[PBE] SiO2 [I-4]: unit-cell edge length a = 8.844 angstrom, c lattice constant = 5.086 angstrom
[PBEsol] ordered Ga0.5Al0.5As [#26]: unit-cell edge length a = 4.005 angstrom, cell length b = 6.920 angstrom, c lattice constant = 6.583 angstrom, D_calc = 4.488 g cm⁻³, ⟨d_NN⟩ = 2.451 angstrom, As–neighbour distance averaged over the 4 closest atoms = 2.456 angstrom
[PBEsol] Mn1 Ni1 P1 [#189], copper on the nickel site (CuNi), with 11.1% copper: unit-cell edge length a = 5.806 angstrom, c lattice constant = 3.386 angstrom, average distance from the impurity site to the 4 nearest atoms = 2.273 angstrom, relative variation of the volume per atom = 0.368 %
[PBEsol] D019 trititanium aluminide, hafnium on the titanium site (HfTi), -2.25% biaxial strain in the (0001) plane, 1/18 doping: unit-cell edge length a = 5.555 angstrom, c lattice constant = 4.695 angstrom, average distance from the impurity site to the 12 nearest atoms = 2.845 angstrom, relative variation of the volume per atom = 0.743 %
[PBEsol] orthorhombic silver selenide, sulfur on the selenium site (SSe), 1 out of 8: unit-cell edge length a = 4.482 angstrom, cell length b = 6.898 angstrom, c lattice constant = 7.309 angstrom, average distance from the impurity site to the 6 nearest atoms = 2.590 angstrom, relative variation of the volume per atom = -1.181 %
[PBEsol] Al1 Ga1 In1 P3 [#156], mercury on the indium site (HgIn), 1 out of 4: unit-cell edge length a = 3.930 angstrom, c lattice constant = 9.762 angstrom, average distance from the impurity site to the 4 nearest atoms = 2.496 angstrom, relative variation of the volume per atom = -0.668 %
[PBEsol] ReO3-type molybdenum trioxide [#221], vanadium on the molybdenum site, 1 out of 8: unit-cell edge length a = 3.774 angstrom, average distance from the impurity site to the 6 nearest atoms = 1.873 angstrom, relative variation of the volume per atom = -1.061 %
[r2SCAN] Mo1 Si2 Ti1 [#31], zirconium on the titanium site (ZrTi), with 25% zirconium: unit-cell edge length a = 3.965 angstrom, cell length b = 6.126 angstrom, c lattice constant = 4.880 angstrom, average distance from the impurity site to the 7 nearest atoms = 2.713 angstrom, relative variation of the volume per atom = 2.714 %
[PBE] ordered Hf0.5Ti0.5Si2 [#22], niobium on the titanium site (NbTi), 1 out of 6: unit-cell edge length a = 4.943 angstrom, cell length b = 8.470 angstrom, c lattice constant = 8.757 angstrom, average distance from the impurity site to the 10 nearest atoms = 2.769 angstrom, relative variation of the volume per atom = 0.148 %
[PBEsol] copper thiochromite [#141], cobalt on the chromium site (CoCr), 1 out of 8: unit-cell edge length a = 6.814 angstrom, c lattice constant = 9.624 angstrom, average distance from the impurity site to the 6 nearest atoms = 2.263 angstrom, relative variation of the volume per atom = -1.496 %
[PBE] Y3In2N5 [R-3m]: unit-cell edge length a = 3.449 angstrom, c lattice constant = 40.83 angstrom
[r2SCAN] TiB [Pnma], Mg substituting for Ti, 1 in 16: unit-cell edge length a = 6.120 angstrom, cell length b = 3.052 angstrom, c lattice constant = 4.563 angstrom, average distance from the impurity site to the 7 nearest atoms = 2.433 angstrom, relative variation of the volume per atom = 0.571 %
[r2SCAN] Ge3 Si8 Sn1 [#1], boron on the silicon site (BSi) (site 2 of 8), 1 out of 16: unit-cell edge length a = 3.861 angstrom, cell length b = 6.464 angstrom, c lattice constant = 10.29 angstrom, average distance from the impurity site to the 4 nearest atoms = 2.118 angstrom, relative variation of the volume per atom = -3.565 %
[PBEsol] Hf1 Ru1, slab model of the (110) surface, ca. 11 Å thick: unit-cell edge length a = 3.203 angstrom, cell length b = 4.529 angstrom, ⟨d_NN⟩ = 2.717 angstrom, out-of-plane distance between the outermost atoms = 9.086 angstrom
[r2SCAN] C1 Hf1 N2 Zr2 [#156], phosphorus on the nitrogen site (PN) (next to 3 Hf and 3 Zr), 1 out of 8: unit-cell edge length a = 3.303 angstrom, c lattice constant = 8.088 angstrom, average distance from the impurity site to the 6 nearest atoms = 2.461 angstrom, relative variation of the volume per atom = 4.257 %
[PBE+D3(BJ)] Bi1 Sb3 Te6 [#6]: unit-cell edge length a = 7.455 angstrom, cell length b = 4.298 angstrom, c lattice constant = 10.32 angstrom, D_calc = 6.932 g cm⁻³, ⟨d_NN⟩ = 3.030 angstrom, lattice angle β of the conventional cell = 103.9 deg